Simulation summary

formula & symmetry & system & functional & remark & result \\
\hline
Cu2BeBr4 & I-42m & (100) surface, 5.6 Å thick film & SCAN+rVV10 & doubtful: it includes the strain energy of another functional's geometry & surface energy per unit area 0.2 J/m² \\
Ca2Ta2O7 & Fd-3m & - & DD-PBE0 & - & theoretical widest DOS gap near the Fermi level E_F 4.211 eV; theoretical E_gap (HOMO-LUMO) 4.211 eV \\
In5CoEr & P4/mmm & Mn atom occupying a Co lattice site, sublattice concentration 1/4 & DFT-PBEsol & doubtful & density of states within about 0.4 eV of the Fermi energy 1.116 states/eV per atom \\
BaLa2Co & P-3m1 & (11-20) surface, 4.1 Å film & DFT-PBEsol & - & surface energy per unit area 0.8 J/m² \\
CuSr2Si & R3m & (11-20) surface, 8.3 Å thick film & DFT-HSE06 & - & density of states within about 0.2 eV of the Fermi energy 0.514 states/eV per atom \\
CrLi2Cl4 & C2/c & neutral O at an interstitial site, supercell of 28 atoms & DFT-r2SCAN & not the ground state & max. displacement of host atoms 1.193 angstrom \\
WAlO4 & Cmmm & Cd substituting for W, 1 in 4 & WC & - & density of states within about 0.4 eV of the Fermi energy 0.009 states/eV per atom \\
HfSc2P2 & P4/mbm & (101) surface, 12.7 Å thick film & mBEEF & - & WF 3.8 eV \\
CaBa2B2S6 & C2/m & - & PET-OMAD-S (machine-learned potential) & - & volume 23 Å^3/atom \\
Pd8SbP2 & C2/m & - & DFT-HSE06 & - & density of states within about 0.4 eV of the Fermi energy 0.291 states/eV per atom \\
GeSe2 & I-42d & Sn substituting for Se, 1 in 32 & SevenNet-l3i5 (machine-learned potential) & - & ΔE_sub 0.5 eV \\
HgK2Te2 & C2/m & (001) surface, 8.4 Å thick film & DFT-PBEsol & - & conduction band minimum below the vacuum level 2.1 eV \\
AlIn4As5 & I-4 & (100) surface, 4.7 Å thick film & MACE-MPA-0+D3(BJ) (machine-learned potential) & - & surface energy per unit area 0.9 J/m² \\
Sn4Cu2Au & R-3m & - & DFT-r2SCAN & - & density of states within about 0.2 eV of the Fermi energy 0.372 states/eV per atom \\
Pd2Sn & Pnma & Bi substituting for Sn, 1 in 8 & MS-B86bl & - & density of states within about 0.4 eV of the Fermi energy 0.379 states/eV per atom \\
AlFrPo2 & C2/c & - & DFT-r2SCAN & - & volume 46 Å^3/atom \\